{"formula": "(2×2)-O_hcp/Ru(0001) at θ_O = 0.25", "case": "C atom (bonded to 3 H and Si) of intact adsorbed SiMeCl3, 0.99 nm⁻² coverage", "xc": "r2SCAN ΔSCF on r2SCAN+rVV10 geometries", "remark": "its lab check passed, but had no case like this; at best metastable, as a reacted form is lower", "EB(C 1s) (EF = 0, calibrated to one experimental line) [eV]": 284.75}
{"formula": "amorphous Al2O3 with 7.2 OH per nm²", "case": "C atom (bonded to 2 H, C and P) of intact adsorbed BuPO3H2, coverage 0.45 per nm²", "xc": "PBEsol ΔSCF on r2SCAN+rVV10 geometries", "remark": "its lab check passed, but had no case like this; one small patch, and a learned potential made the glass; the surface is metastable, as it has a lower form", "EB(C 1s) (adsorbate-free surface E_vac = 0, calibrated to one experimental line) [eV]": 290.71}
{"formula": "hydroxylated m-HfO2(-111) with terminal and bridging OH coverages of 2.3 and 2.3 nm⁻²", "case": "C atom (in C4H12NSi; bonded to 3 H and C; one of 2 alike) of the adsorbed product of the step O-H* + SiH2(NEt2)2 → O-SiH2(NEt2)* + HNEt2, 0.76 nm⁻² coverage", "xc": "r2SCAN ΔSCF on r2SCAN+rVV10 geometries", "remark": "its lab check passed, but had no case like this; the product may have lower forms", "EB(C 1s) (adsorbate-free surface E_vac = 0, calibrated to one experimental line) [eV]": 289.79}
{"formula": "amorphous SiO2 surface with OSiMe3 and OH densities of 2.1 and 2.1 nm⁻², respectively", "case": "surface C atom (bonded to 3 H, and to C of the adsorbate; 0.1 Å below the adsorbate-free surface's top heavy atom) beside reacted acetylacetone (enol) (turned into C6H11O2 (with CH3 from the slab, on Si)), 0.69 nm⁻² coverage", "xc": "PBEsol ΔSCF on r2SCAN+rVV10 geometries", "remark": "its lab check passed, but had no case like this; one small patch, and a learned potential made the glass; the surface is metastable, as it has a lower form; other products may be lower", "EB(C 1s) (adsorbate-free surface E_vac = 0, calibrated to one experimental line) [eV]": 289.40}
{"formula": "bare β-Si3N4(0001)", "case": "C atom (in C8H19N2Si; bonded to 3 H and C; one of 6 alike) of reacted SiH2(NHtBu)2 (split into C8H19N2Si (on N and Si), H (on Si) and 2 × H (on N)), coverage 0.67 per nm²", "xc": "r2SCAN ΔSCF on r2SCAN+rVV10 geometries", "remark": "its lab check passed, but had no case like this; the surface is metastable, as it has a lower form; other products may be lower", "EB(C 1s) (adsorbate-free surface E_vac = 0, calibrated to one experimental line) [eV]": 289.82}